InSb3 (space group Amm2) was studied in r2SCAN+rVV10, where its E_f equals -0.02 eV per atom.
BaPt(CN)4·4H2O (space group C2/c) was studied in r2SCAN+rVV10, where its atomic volume equals 11.5 Å^3/atom.
Ca₂LaCu₂Zn₂Si₄ (space group Immm, orthorhombic) was studied in r2SCAN, where its interband part of Im ε(ω) at a photon energy of 3 eV equals 16 and its interband part of Im ε(ω) at a photon energy of 5 eV equals 7.5.
Sr₃Ge₂N₂ (space group P2₁/m, monoclinic) was studied in r2SCAN, where its elastic constant C44 equals 33.3 GPa, its elastic constant C55 equals 32.6 GPa, its elastic constant C66 equals 22.8 GPa, its elastic constant C15 equals -3.7 GPa, its elastic constant C25 equals -1.8 GPa and its elastic constant C35 equals -3.4 GPa.
BaAg₃Si (space group P4/nmm, tetragonal) was studied in r2SCAN, where its elastic constant C11 equals 77.6 GPa, its elastic constant C12 equals 46.7 GPa, its elastic constant C13 equals 56.8 GPa, its elastic constant C33 equals 84.1 GPa, its elastic constant C44 equals 31.5 GPa and its elastic constant C66 equals 33.5 GPa.
Within r2SCAN+SOC, Ca₂TeO₅ (space group C2/c, monoclinic) is found to have a spin-orbit-induced spin splitting in the valence band of 0.00 meV, a valence-band spin-splitting coefficient α of 0.00 eV Å, a conduction-electron spin splitting of 0.00 meV and a CB spin-splitting coefficient α of 0.00 eV Å.
Within r2SCAN+rVV10, KNaLa₂Br₈ (space group P2/m, monoclinic) is found to have a m* of holes at 20° from the normal to (001) of 7.7 m_0, a hole effective mass mh* at 20° from [100] of 18 m_0 and an effective mass of holes in the b direction of 19 m_0.
NaCrU₂O₈ (space group Cmmm, orthorhombic) was studied in r2SCAN+U, where its first-neighbor distance r(U–O) equals 1.96 Å, its first-neighbor distance r(Cr–O) equals 2.01 Å and its first-neighbor distance r(Na–O) equals 2.17 Å.
Nb₂Ga₃Al₃ (space group P4̄m2, tetragonal) was studied in r2SCAN, where its mean Nb Bader volume equals 18.5 Å^3, its mean Ga Bader volume equals 17.4 Å^3 and its mean Al Bader volume equals 11.9 Å^3.
Ca₂ZrVO₆ (space group C2/m, monoclinic) was studied in r2SCAN+U, where its abs(CQ) for Zr equals 20.9 MHz, its max. NQR freq. (Zr) equals 5.79 MHz, its vanadium electric field gradient (Vzz) equals 6.76 ×10²¹ V/m², its EFG asymmetry parameter η at the V site equals 0.04, its abs(CQ) for V equals 8.50 MHz and its max. NQR freq. (V) equals 1.82 MHz.
GeTaF₇ (space group P2₁/m, monoclinic) was studied in r2SCAN+rVV10, where its pressure derivative of the band gap equals -40.4 meV/GPa, its calculated volumetric deformation potential of the energy gap equals 1.23 eV, its calculated direct-gap volume deformation potential aV equals 1.07 eV and its hydrostatic bulk modulus equals 30.3 GPa.
Within r2SCAN, TlCeF5 (space group Immm) is found to have a Tl 6s orbital occupancy per atom of 1.9, an occupied Tl 6s band center relative to the valence band maximum of -1.45 eV, a Tl 6p orbital occupancy per atom of 0.3, an occupied Tl 6p band center relative to the valence band maximum of -2.86 eV, a Ce 5d orbital occupancy per atom of 1.2 and an occupied Ce 5d band center relative to the valence band maximum of -3.39 eV.
Cu₃In₂GaSe₆ (space group C2, monoclinic) was studied in r2SCAN+SOC, where its spin-orbit-induced spin splitting in the valence band equals 0.00 meV, its valence-band spin-splitting coefficient α equals 0.05 eV Å, its conduction-electron spin splitting equals 0.00 meV and its CB spin-splitting coefficient α equals 0.23 eV Å.
Within r2SCAN, CePt₂B (space group P6₂22, hexagonal) is found to have an interband part of Im ε(ω) at a photon energy of 0.5 eV of 51, an interband part of Im ε(ω) at a photon energy of 0.75 eV of 36, an interband part of Im ε(ω) at a photon energy of 1 eV of 37, an interband part of Im ε(ω) at a photon energy of 1.25 eV of 32, an interband part of Im ε(ω) at a photon energy of 1.5 eV of 25 and an interband part of Im ε(ω) at a photon energy of 2 eV of 16.
CaZrCo₄P₄ (space group P4/mmm, tetragonal) was studied in r2SCAN, where its Zr 4d orbital occupancy per atom equals 3.2, its DOS-weighted average of E − EF over occupied Zr 4d states equals -3.23 eV, its Co 3d orbital occupancy per atom equals 8.0, its DOS-weighted average of E − EF over occupied Co 3d states equals -2.43 eV, its P 3p orbital occupancy per atom equals 3.8 and its DOS-weighted average of E − EF over occupied P 3p states equals -5.37 eV.
Within r2SCAN+rVV10, C₁₀H₁₂BrNO₃ (space group P2₁, monoclinic) is found to have a splitting of the top two valence bands of 0.00 eV.
Rh₅Ga₂Si (space group Pbam, orthorhombic) was studied in r2SCAN, where its elastic constant C11 equals 315 GPa, its elastic constant C12 equals 149 GPa, its elastic constant C13 equals 186 GPa, its elastic constant C22 equals 349 GPa, its elastic constant C23 equals 176 GPa and its elastic constant C33 equals 363 GPa.
Ca4Ni2CuC5 (space group C2/m) was studied in r2SCAN, where its bulk modulus equals 82 GPa.
Within r2SCAN+rVV10, C₂₂H₁₉NOSe (space group P1, triclinic) is found to have a splitting of the top two valence bands of 0.44 eV.
Within r2SCAN, Pd₈AlP₂ (space group C2/m, monoclinic) is found to have an aluminum electric field gradient (Vzz) of 1.25 ×10²¹ V/m², an EFG asymmetry parameter η at the Al site of 0.65, an abs(CQ) for Al of 4.43 MHz, a max. NQR freq. (Al) of 1.24 MHz, a phosphorus electric field gradient (Vzz) of -1.28 ×10²¹ V/m² and an EFG asymmetry parameter η at the P site of 0.51.
Within r2SCAN, CrNiRuRh (space group Pmmm, orthorhombic) is found to have a mean Cr Bader volume of 9.8 Å^3, a mean Ni Bader volume of 11.3 Å^3, a mean Ru Bader volume of 15.1 Å^3 and a mean Rh Bader volume of 15.4 Å^3.
Within r2SCAN, HfZrMoPt (space group P4mm, tetragonal) is found to have a free-carrier plasma frequency of 4.64 eV, an rms Fermi velocity ⟨v_F²⟩^(1/2) of 4.85 ×10⁵ m/s, a resistivity–mean free path product (ρλ) of 12.7 ×10⁻¹⁶ Ω m², a min. plasma freq. of 4.00 eV, a max. plasma freq. of 4.93 eV and a ρ × λ (best axis) of 11.0 ×10⁻¹⁶ Ω m².
Within r2SCAN shifted to the HSE06 gap, Rb2AgAlH6 (space group I4/mmm) is found to have a static refractive index n(0) of 2.01, an optical permittivity ε_opt of 4.04, a n at 589 nm of 2.12, a double refraction at long wavelengths of 0.004, a birefringence Δn at 589 nm of 0.009 and a lowest photon energy with direct absorption coefficient α_dir ≥ 1 μm⁻¹ of 3.10 eV.
Within r2SCAN, URuAsO (space group P4/nmm, tetragonal) is found to have a magnetic moment of 0.00 μ_B/atom.
Ti₂Te₂O₅F₅ (space group P2₁/m, monoclinic) was studied in r2SCAN+U+rVV10, where its net spin moment with SOC equals 1.00 μB per formula unit.
Within r2SCAN, Sc₆GeP₂Se₃ (space group C2/m, monoclinic) is found to have an interband part of Im ε(ω) at a photon energy of 3 eV of 8.4 and an interband part of Im ε(ω) at a photon energy of 5 eV of 9.0.
Na₂CaHgF₆ (space group R3, rhombohedral) was studied in r2SCAN, where its r²SCAN energy gap without spin-orbit interaction equals 3.74 eV.
KAg₂SbBr₆ (space group R3, rhombohedral) was studied in r2SCAN+rVV10, where its average electron effective mass equals 1.10 m_0.
Within r2SCAN, Ti₈Ni₃Ru (space group P4/mmm, tetragonal) is found to have a mean Ti Bader volume of 12.4 Å^3, a mean Ni Bader volume of 17.9 Å^3 and a mean Ru Bader volume of 20.7 Å^3.
Na2Mg2NiH6 (space group Pnma) was studied in r2SCAN, where its abs(CQ) for Ni equals 1.94 MHz and its max. NQR freq. (Ni) equals 0.983 MHz.
Within r2SCAN, Pu₂C₂Br (space group C2/c, monoclinic) is found to have a free-carrier plasma frequency of 0.97 eV, an rms Fermi velocity ⟨v_F²⟩^(1/2) of 0.94 ×10⁵ m/s, a resistivity–mean free path product (ρλ) of 51.1 ×10⁻¹⁶ Ω m², a min. plasma freq. of 0.10 eV, a max. plasma freq. of 1.42 eV and a ρ × λ (best axis) of 23.5 ×10⁻¹⁶ Ω m².
Within r2SCAN, HfPd6Bi (space group P4/mmm) is found to have a hafnium electric field gradient (Vzz) of 1.14 ×10²¹ V/m², an EFG asymmetry parameter η at the Hf site of 0.00, an abs(CQ) for Hf of 93.2 MHz, a max. NQR freq. (Hf) of 20.0 MHz, a bismuth electric field gradient (Vzz) of 11.7 ×10²¹ V/m² and an EFG asymmetry parameter η at the Bi site of 0.00.